Computed values

compound  case  functional  remark  ¹⁷O C_Q [MHz]  quadrupolar asymmetry
amorphous form of InGaZnO4  O atom (bonded to 3 Ga at 1.86 to 1.88 Å), melt-quench model no. 5, without defects  r2SCAN meta-GGA  such values missed their lab check; a learned potential made the glass  5.68  0.44